α-quartz O2Si, O_{i}–Zr_{Si} center, in its lowest form at each charge by r2SCAN meta-GGA (remark: not checked against measurements) => Ω_rel at q = 0 31.1 Å^3, slope of the defect formation energy versus biaxial strain in the (001) plane (tensile positive) for charge state 0 -108 meV/%, strain derivative of the defect formation energy for uniaxial stress along [100] (tensile strain positive), charge state 0, minimum over defect orientations -68 meV/%, highest slope of formation energy vs. tensile strain among defect orientations, uniaxial stress along [100], charge 0 -20 meV/%